DFT results

r2SCAN gives a nitrogen substitutional on oxygen (next to 1 Si) in orthorhombic ordered Sn$_{0.5}$Si$_{0.5}$O$_2$ in No. 65 (+0.8% (001) epitaxial strain ({001} in tetragonal indexing), dopant fraction 1/16) a computed occupied-unoccupied gap of 1.334 eV. PBEsol predicts that Bi substituting for Ge (site 1 of 2) in Si5CGe4 in Imm2 (25% Bi) has a computed occupied-unoccupied gap of 0.000 eV.